Computed values

When a V_F× center in MoZnInF₆ in P312 (cell size N_atoms = 27) is calculated with PBEsol (remark: doubtful), the net spin moment of the cell is 10 μB.
When Zr substituting for Hg in HgTe in P3221 (1 in 12) is calculated with HSE06 (remark: doubtful: it includes the strain energy of another functional's geometry), the substitution energy is -0.04 eV.
When CaAuAl2 in Cmcm is calculated with PET-MAD-S 1.6 (machine-learned potential), the volume is 20.1 Å³ per atom.
We ran HSE06 on the (010) face of Ta₅Pt in Cmmm (20.2 Å slab) (remark: doubtful: it includes the strain energy of another functional's geometry) and found that its surface energy is 3.17 J/m².